Calculated properties

According to r²SCAN+D4, Pt14Te25 in Cm has a crystallographic density Dx of 10.27 g/cm3, a decomposition energy ΔEd (compound minus competing phases) of 23 meV per atom and an electronic DOS g(EF) of 0.29 per eV per atom.
At the DFT-r2SCAN level, MoNbO4 in P21, monoclinic shows a crystallographic density Dx of 6.14 g/cm3, a decomposition energy ΔEd (compound minus competing phases) of 32 meV per atom and an E_coh per atom of 6.35 eV atom⁻¹.